At the VASP (PBEsol with hybrid band edges) level, 650 °C-grown InSe + 40% GaSe alloy (anion share 0.89, Cd dopant at 10^16.7 atoms/cm³) (remark: an upper limit) shows a log₁₀(p/cm⁻³) of 0.0000. According to our DFT code (r2SCAN), SnSe, doped with 10^18.93 cm⁻³ Na, grown at 500 °C with anion share 1 has a log₁₀(p/cm⁻³) of 20.02, an acceptor depth of 0.00104 eV, a log10 of the compensating charge density in cm⁻³ of 13.73 and a solute supersaturation Δμ of -0.321 eV. According to VASP (PBEsol), WS2:Nb ([Nb] = 10^20.5 cm⁻³, growth temperature 800 °C, anion share 0.88) has a log₁₀(p/cm⁻³) of 20.50, an acceptor depth of 0.110 eV, a log₁₀(solubility/cm⁻³) of 20.80 and a solute supersaturation Δμ of -0.196 eV. At the HSE06 defect energies in mass action level, MoTe2:Nb ([Nb] = 10^20.32 cm⁻³, growth temperature 800 °C, anion share 0.5) shows a log₁₀(p/cm⁻³) of 19.90, a log₁₀(solubility/cm⁻³) of 21.03 and a solute supersaturation Δμ of -0.358 eV. According to our DFT code (r2SCAN), BP:Be ([Be] = 10^19 cm⁻³, growth temperature 900 °C, anion share 0) has a log₁₀(p/cm⁻³) of 18.85, a log₁₀(solubility/cm⁻³) of 18.90 and a solute supersaturation Δμ of 0.0493 eV. According to VASP (PBEsol with hybrid band edges), SnS:Na ([Na] = 10^19.55 cm⁻³, growth temperature 300 °C, anion share 1) has a log₁₀(p/cm⁻³) of 19.55, a log10 of the compensating charge density in cm⁻³ of 12.5 and a solute supersaturation Δμ of -0.0415 eV. At the VASP (PBEsol with hybrid band edges) level, ZnTe:As ([As] = 10^17.9 cm⁻³, growth temperature 700 °C, anion share 0.5) shows a log₁₀(p/cm⁻³) of 17.76, an acceptor depth of 0.0495 eV, a log10 of the compensating charge density in cm⁻³ of 14.1 and a solute supersaturation Δμ of -0.216 eV. At the HSE (33% exact exchange) defect energies in mass action level, ZnTe:P ([P] = 10^17 cm⁻³, growth temperature 700 °C, anion share 0.5) shows a log₁₀(p/cm⁻³) of 16.96 and a solute supersaturation Δμ of -0.585 eV. According to VASP (PBEsol with hybrid band edges), GaSe:Zn ([Zn] = 10^17.6 cm⁻³, growth temperature 900 °C, anion share 1) has a log₁₀(p/cm⁻³) of 15.45 and a solute supersaturation Δμ of -0.203 eV. At the DFT code (r2SCAN) level, B-doped 4H-SiC (N_B = 10^15.4 cm⁻³, T_growth = 1200 °C, anion share = 1) shows a log₁₀(p/cm⁻³) of 15.37, a log₁₀(solubility/cm⁻³) of 17.97 and a solute supersaturation Δμ of -1.02 eV. According to VASP (PBEsol), B-doped diamond (C) with N_B = 10^19.05 cm⁻³ and T_growth = 1700 °C has a log₁₀(p/cm⁻³) of 17.79, a log₁₀(solubility/cm⁻³) of 20.32 and a solute supersaturation Δμ of -1.05 eV. According to VASP (PBEsol with hybrid band edges), WSe2:Nb ([Nb] = 10^18.5 cm⁻³, growth temperature 650 °C, anion share 0.3) has a log₁₀(p/cm⁻³) of 17.77 and a solute supersaturation Δμ of -0.746 eV. At the VASP (PBEsol) level, ZnSe grown in a hydrogen ambient (10^0 bar, 1000 °C, anion share 0.55) with Li at a doping level of 10^15.5 cm⁻³ and given a post-growth anneal at 450 °C shows a log₁₀(p/cm⁻³) of 16.90, a log10 of the compensating charge density in cm⁻³ of 13.38, a log₁₀(solubility/cm⁻³) of 20.82 and a solute supersaturation Δμ of -1.45 eV. According to VASP (PBEsol with hybrid band edges), GaAs with dopant densities of 10^18.2 cm⁻³ for Be and 10^17.5 cm⁻³ for O after growth at 600 °C with anion share 0.5 has a log₁₀(p/cm⁻³) of 18.13, an acceptor depth of 0.0202 eV, a log10 of the compensating charge density in cm⁻³ of 17.36 and a solute supersaturation Δμ of 1.58 eV. At the DFT code (r2SCAN) level, a crystal of silicon grown at 1100 °C with aluminum impurities at a density of 10^19 cm⁻³ shows a log₁₀(p/cm⁻³) of 19.00 and a solute supersaturation Δμ of -0.248 eV. According to HSE06 defect energies in mass action, 4H-SiC co-doped with Al (10^20.5 cm⁻³) and Ge (10^19.8 cm⁻³) and grown at 2200 °C with an anion share of 1 has a log₁₀(p/cm⁻³) of 19.75 and a solute supersaturation Δμ of 0.205 eV. At the VASP (PBEsol with hybrid band edges) level, annealed Ga-doped Ge (Ga content 10^20.3 cm⁻³, growth temperature 700 °C, hydrogen pressure during growth 10^−2 bar, annealing temperature 675 °C) shows a log₁₀(p/cm⁻³) of 20.30 and a log₁₀(solubility/cm⁻³) of 20.49. At the VASP (PBEsol with hybrid band edges) level, Ge_(1−x)Si_x (x = 20%) doped with 10^19.7 cm⁻³ Ga and grown at 800 °C shows a log₁₀(p/cm⁻³) of 19.70, a log10 of the compensating charge density in cm⁻³ of 12.43, a log₁₀(solubility/cm⁻³) of 20.44 and a solute supersaturation Δμ of -0.393 eV. At the DFT code (r2SCAN) level, CdTe, doped with 10^18 cm⁻³ P, grown at 900 °C with anion share 0.25 shows a log₁₀(p/cm⁻³) of 17.90, a log10 of the compensating charge density in cm⁻³ of 14.98 and a solute supersaturation Δμ of -0.770 eV. At the DFT code (r2SCAN) level, GaSb:Be ([Be] = 10^20.3 cm⁻³, growth temperature 600 °C, anion share 1) shows a log₁₀(p/cm⁻³) of 20.30, an acceptor depth of 0.00997 eV, a log₁₀(solubility/cm⁻³) of 20.58 and a solute supersaturation Δμ of -0.199 eV. According to VASP (PBEsol), MoS2 grown in a hydrogen ambient (10^−3.5 bar, 1000 °C, anion share 0.3) with Nb at a doping level of 10^19.5 cm⁻³ and given a post-growth anneal at 425 °C (remark: hydrogen from H2 or its compound with the anion, whichever gives it the lower chemical potential) has a log₁₀(p/cm⁻³) of 19.04 and a solute supersaturation Δμ of -0.627 eV. According to our DFT code (r2SCAN), annealed B-doped Si (B content 10^19.1 cm⁻³, growth temperature 1000 °C, hydrogen pressure during growth 10^−2.5 bar, annealing temperature 400 °C) has a log₁₀(p/cm⁻³) of 19.10, a log₁₀(solubility/cm⁻³) of 19.83 and a solute supersaturation Δμ of -0.248 eV. At the VASP (PBEsol with hybrid band edges) level, GaAs:Mg ([Mg] = 10^18.33 cm⁻³, growth temperature 800 °C, anion share 0.55) shows a log₁₀(p/cm⁻³) of 18.33, a log10 of the compensating charge density in cm⁻³ of 15.15 and a solute supersaturation Δμ of -0.148 eV. At the DFT code (r2SCAN) level, zinc-doped InAs containing 47 mol% GaAs, with a dopant concentration of 10^18.7 cm⁻³, after growth in 10^−1 bar of hydrogen at 900 °C and anion share 0.6 followed by annealing at 400 °C shows a log₁₀(p/cm⁻³) of 18.70, an acceptor depth of 0.0188 eV, a log₁₀(solubility/cm⁻³) of 20.63 and a solute supersaturation Δμ of -0.867 eV. At the HSE06 defect energies in mass action level, a 4H-SiC crystal grown in hydrogen (10^−1 bar, 1300 °C, anion share 1) with Al incorporated at 10^17.2 cm⁻³ and then heat-treated at 1200 °C (remark: hydrogen from H2 or its compound with the anion, whichever gives it the lower chemical potential) shows a log₁₀(p/cm⁻³) of 16.52, a log₁₀(solubility/cm⁻³) of 18.82 and a solute supersaturation Δμ of -0.989 eV. At the VASP (PBEsol with hybrid band edges) level, SnS:Tl ([Tl] = 10^16.3 cm⁻³, growth temperature 400 °C, anion share 1) shows a log₁₀(p/cm⁻³) of 18.87 and a solute supersaturation Δμ of -0.757 eV. At the VASP (PBEsol) level, 1000 °C-grown ZnTe + 25% MgTe alloy (anion share 0.85, Li dopant at 10^19.5 atoms/cm³) shows a log₁₀(p/cm⁻³) of 19.48 and an acceptor depth of 0.0853 eV. According to our DFT code (r2SCAN), a crystal of silicon grown at 850 °C with gallium impurities at a density of 10^20.3 cm⁻³ has a log₁₀(p/cm⁻³) of 20.30, an acceptor depth of 0.0398 eV and a solute supersaturation Δμ of 0.145 eV. According to VASP (PBEsol with hybrid band edges), GaP grown in a hydrogen ambient (10^−1 bar, 900 °C, anion share 0.6) with Zn at a doping level of 10^19.2 cm⁻³ and given a post-growth anneal at 475 °C has a log₁₀(p/cm⁻³) of 19.13, a log₁₀(solubility/cm⁻³) of 19.59 and a solute supersaturation Δμ of -0.103 eV. According to VASP (PBEsol with hybrid band edges), silicon grown at 1200 °C with gallium and tin doping concentrations of 10^19.5 and 10^20 cm⁻³ has a log₁₀(p/cm⁻³) of 19.50, a log₁₀(solubility/cm⁻³) of 20.04 and a solute supersaturation Δμ of -0.153 eV. According to our DFT code (r2SCAN), beryllium-doped GaSb containing 40 mol% AlSb, with a dopant concentration of 10^18.85 cm⁻³, after growth in 10^−3 bar of hydrogen at 650 °C and anion share 0.85 followed by annealing at 350 °C has a log₁₀(p/cm⁻³) of 18.85, a log10 of the compensating charge density in cm⁻³ of 13.96, a log₁₀(solubility/cm⁻³) of 20.40 and a solute supersaturation Δμ of -0.642 eV. At the VASP (PBEsol with hybrid band edges) level, Si_(1−x)Ge_x (x = 28%) doped with 10^19.45 cm⁻³ Ga and grown at 900 °C shows a log₁₀(p/cm⁻³) of 19.45, an acceptor depth of 0.0333 eV and a solute supersaturation Δμ of -0.224 eV.